When Ta4CoSi (P4/mcc) is calculated with r2SCAN+rVV10, the magnetic moment per atom is 0.0 μB/atom.

We ran r2SCAN, averaged at 300 K on MnS (P6_3/mmc) and found that its average hole effective mass is 0.46 m0.

We ran r2SCAN+rVV10 on LiBeSb (Pnma) and found that its theoretical density is 4.35 g/cm³, its energy above the convex hull of competing phases is 67 meV per atom and its cohesive energy (E_coh) is 3.04 eV per atom.

When KBiF6 (Pmn2_1) is calculated with r2SCAN+rVV10, the formation energy per atom is -2.4 eV per atom.

We ran DFT (r2SCAN) on WC-type ZrSe and found that its volume is 20 Å³/atom.

We ran a constant relaxation time in r2SCAN with spin-orbit coupling on PdBr2 (C2/c) (temperature: 600) and found that its undoped Seebeck coefficient at 600 K is -418 μV K⁻¹.

We ran r2SCAN+rVV10 on CsCuTe (P6_3/mmc) and found that its theoretical density is 5.47 g/cm³, its energy above the convex hull of competing phases is 44 meV per atom and its cohesive energy (E_coh) is 3.16 eV per atom.

We ran anisotropic Eliashberg theory in PBEsol on ScB (R-3m) and found that its T_c (aniso. Eliashberg) is 0.0 K.

When Cs2TlAlCl6 (Fm-3m) is calculated with r2SCAN+rVV10, the formation energy per atom is -2.0 eV per atom.

We ran phonons alone in PBEsol, at 300 K on HfTaC2 (R-3m) and found that its electronic mean free path ℓ at T = 300 K is 7.3 nm.

When Li2MgSi (F-43m) is calculated with DFT (r2SCAN), the theoretical density is 1.71 g/cm³ and the cohesive energy (E_coh) is 2.65 eV per atom.

When Sn2AsSe (P4/mmm) is calculated with PBEsol with the coupling to phonons, the electronic specific heat coefficient γ is 11.87 mJ/(mol K²).